{"formula": "CH2C(CH2)NCHC* → CH2C(CH2)N* + CHC* on Ni-terminated δ-Ni2Si(100) (b < a < c)", "xc": "harmonic transition-state theory on r2SCAN+rVV10//rev-vdW-DF2", "remark": "the same calculation in rev-vdW-DF2 missed its lab check on barriers", "300 °C reverse rate constant per site at unit coverages, log10(k/s⁻¹)": 1.4}
{"formula": "surface step Al(CH3)3Cl* + Cu* ⟶ Al(CH3)2Cl* + Cu(CH3)* on θ-CuAl2(001) terminated by Al", "xc": "harmonic transition-state theory on optB88-vdW//rev-vdW-DF2", "remark": "the same calculation in rev-vdW-DF2 missed its lab check on barriers; the saddle is only one stage's, and another may be higher; DFT didn't follow the whole path", "300 °C reverse rate constant per site at unit coverages, log10(k/s⁻¹)": 6.3}
{"formula": "the reaction Si3H8* → SiH3SiH2SiH2* + H* on Si-terminated Mo5Si3(110)", "xc": "harmonic transition-state theory on optB88-vdW//rev-vdW-DF2", "remark": "the same calculation in rev-vdW-DF2 missed its lab check on barriers; a bond is so stretched that an adsorbate may be little more than its pieces; it probably has a faster way to split; no saddle, as the path falls straight to the products; a reactant or product has no intact minimum; further bonds break past the saddle", "300 °C reverse rate constant per site at unit coverages, log10(k/s⁻¹)": 9.7}
{"formula": "elementary step NH2* → NH* + H* on NH-precovered Ru(0001) (5.9 NH/nm²)", "case": "1.02 nm² cell", "xc": "harmonic transition-state theory on r2SCAN+rVV10//rev-vdW-DF2", "remark": "the same calculation in rev-vdW-DF2 missed its lab check on clean surfaces' barriers; counts from the reactant's rearranged layer", "300 °C reverse rate constant per site at unit coverages, log10(k/s⁻¹)": 2.3}
{"formula": "bond cleavage in SiCl2SiCl3* yielding SiCl3* and SiCl2* on the Sc/Si-terminated (010) facet of ScSi (axes chosen so that c < a < b)", "xc": "harmonic transition-state theory on rev-vdW-DF2", "remark": "this method missed its lab check on barriers; the program warned about an electronic state; only an estimate, as no saddle converged; further bonds break past the saddle", "300 °C reverse rate constant per site at unit coverages, log10(k/s⁻¹)": -0.1}
{"formula": "AlHCl2* → AlCl2* + H* on Rh(111)", "xc": "harmonic transition-state theory on RPBE//rev-vdW-DF2", "300 °C reverse rate constant per site at unit coverages, log10(k/s⁻¹)": 12.9, "log10 of the reaction probability per incident gas molecule at 300 °C": 0.0}
{"formula": "the reaction CCCHCHCCO* → CCHCHCC* + CO* on Mo(111)", "xc": "harmonic transition-state theory on optB88-vdW//rev-vdW-DF2", "remark": "the same calculation in rev-vdW-DF2 missed its lab check on barriers; the saddle has no imaginary mode on a rigid slab; a lower minimum than the products' lies just after the saddle", "300 °C reverse rate constant per site at unit coverages, log10(k/s⁻¹)": 10.9}
{"formula": "the reaction TiCl4* → TiCl3* + Cl* on Si-terminated C54-TiSi2(111)", "xc": "harmonic transition-state theory on RPBE//rev-vdW-DF2", "300 °C reverse rate constant per site at unit coverages, log10(k/s⁻¹)": 8.9, "log10 of the reaction probability per incident gas molecule at 300 °C": -9.7}
{"formula": "*Al(CH3)3Cl → *Al(CH3)3 + *Cl on RuAl(100) (Al-terminated)", "xc": "harmonic transition-state theory on RPBE//rev-vdW-DF2", "300 °C reverse rate constant per site at unit coverages, log10(k/s⁻¹)": 9.3}
{"formula": "the reaction Mo(C6H6)(NH3)* → Mo(C6H6)* + NH3* on Mo/N-terminated β-Mo2N(001)", "xc": "harmonic transition-state theory on RPBE//rev-vdW-DF2", "remark": "the program warned about an electronic state", "300 °C reverse rate constant per site at unit coverages, log10(k/s⁻¹)": -1.0}
{"formula": "CHOH* → CH* + OH* on Si-terminated NbSi2(10-12)", "xc": "harmonic transition-state theory on RPBE//rev-vdW-DF2", "300 °C reverse rate constant per site at unit coverages, log10(k/s⁻¹)": -7.7}
{"formula": "dissociation of adsorbed AlH(CH3)2Cl into adsorbed Al(CH3)2Cl and H on the Al/Rh-terminated RhAl(110) surface", "xc": "harmonic transition-state theory on optB88-vdW//rev-vdW-DF2", "remark": "the same calculation in rev-vdW-DF2 missed its lab check on barriers", "300 °C reverse rate constant per site at unit coverages, log10(k/s⁻¹)": 12.9}